Simulation summary

At the PBEsol level, orthorhombic CaI2(001) [Pnnm] (11.4 Å thick film) shows an E_vac − E_CBM of 2.5 eV.
At the PBEsol level, Si substituting for Sb (site 3 of 3) in In4Al2As3Sb3 [P3m1] (1 in 9) shows a length of lattice vector a of 4.347 Å, a lattice parameter c of 21.32 Å, an avg. dopant–NN distance (4 neighbors) of 2.481 Å and a lattice volume change on a per-atom basis of -1.793 %.
At the PBEsol level, the (100) surface of NiCu5 [C2/m] (6.1 Å film) shows a near-Fermi-level density of states (DOS, window half-width ≈ 0.2 eV) of 0.458 states/eV per atom.
At the WC level, the (001) surface of FeS [Pnma] (11.1 Å film) (remark: doubtful) shows a work function φ of 5.1 eV.
At the PBE+D3(BJ) level, a two-dimensional crystal of 3R-NbS2 [R3m] (2-layer) shows an energy of cleavage of 0.6 J/m².
At the PBEsol level, hexagonal Si2CGe(10-10) [P63mc] (8.8 Å thick film) shows a near-Fermi-level density of states (DOS, window half-width ≈ 0.2 eV) of 0.365 states/eV per atom.
According to PW91, a neutral silicon monovacancy (V_Si) (site 5 of 5) in tetragonal SnGeSi14 [P-42m] (32-atom supercell, referenced to the pure elements) (remark: doubtful: it includes the strain energy of another functional's geometry) has a formation energy E_f of 3.3 eV.
At the r2SCAN+rVV10 level, a two-dimensional crystal of rhombohedral Sb2Se3 (2-layer) shows an E_vac − E_CBM of 4.9 eV. Measurements on Sb2Se3 (Pnma) find an electron affinity of 4.15 eV.
According to r2SCAN+D3(BJ), monoclinic W2TiSnS8 [C2/m] (remark: doubtful: the cell and its end members may not have kept one structure) has a ΔH_mix relative to WSnS4 (Imma) and WTiS4 (Imma) of -5.255 meV atom⁻¹.
According to PBEsol, monoclinic Fe3Ni2Au3 [P2/m] has a net magnetization of 1.2 μB/atom.
According to PET-MAD-S 1.6 (machine-learned potential), antimony-site silicon (Si_Sb) (site 3 of 4) in trigonal In5AlAs2Sb4 [P3m1] (1 in every 16 substituted) has a substitutional energy of 0.9 eV.
According to LDA, monoclinic TiSn2SSe5 [Cm] has a near-Fermi-level density of states (DOS, window half-width ≈ 0.2 eV) of 0.279 states/eV per atom.
According to PBE, Ir has a length of lattice vector a of 3.872 Å. Experimentally, Ir (Fm-3m) has a = 3.839 Å (fcc, synthetic).
According to PBEsol, monoclinic GeSiO4(001) [P21] (21.1 Å thick film) has a mean distance to the closest neighbouring atom of 1.653 Å, a film thickness measured between the outermost atomic centers of 20.65 Å and a minimum atomic pair distance r_min of 1.619 Å.
According to r2SCAN, a neutral germanium monovacancy (V_Ge) in α-quartz GeO2 (supercell of 27 atoms) has a total magnetization of the cell of 4 Bohr magnetons and a largest local magnetic moment (spin contribution) of 0.848 Bohr magnetons.
According to PBE, the (100) surface of CoCu [C2/m] (16.5 Å film) has a mean distance to the closest neighbouring atom of 2.450 Å, a film thickness measured between the outermost atomic centers of 14.63 Å and a minimum atomic pair distance r_min of 2.380 Å.
According to PBEsol, a sheet of AlSb has a near-Fermi-level density of states (DOS, window half-width ≈ 0.4 eV) of 0.523 states/eV per atom.
At the HSE06 level, a neutral O vacancy in a sheet of Tl2O (36-atom cell) shows an E_vac − E_CBM of 3.7 eV.
At the LDA level, tetragonal RuCoAl2(110) [P4/mmm] (8.2 Å thick film) shows a work function φ of 5.1 eV.
According to SevenNet-l3i5 (machine-learned potential), orthorhombic AlGa2PAs2(100) [Imm2] (6.0 Å thick film) has a surface formation energy of 0.7 J/m².
At the MACE-MPA-0 (machine-learned potential) level, silicon-site boron (B_Si) in alpha-cristobalite SiO2 (1 in every 8 substituted) shows a substitutional energy of 3.7 eV.
At the HSE06 level, rhombohedral CaMgSi2O6 [R-3] shows a computed bandgap energy of 7.0 eV.
At the PBEsol level, rock-salt CsCl(001) [Fm-3m] (6.9 Å thick film) shows a computed bandgap energy of 4.7 eV. Experiment gives bulk CsCl (CsCl type, Pm-3m) a band gap of 8.3 eV (mostly low-temperature values).
According to PBE, a (10-11) film of Ni3S2 (about 12 Å thick, with Al for the outermost Ni) has a mean distance to the closest neighbouring atom of 2.238 Å, a vertical height h between the lowest and highest atoms of 11.95 Å and a minimum distance d_min from a substitution site to any atom in the rest of the slab of 2.332 Å.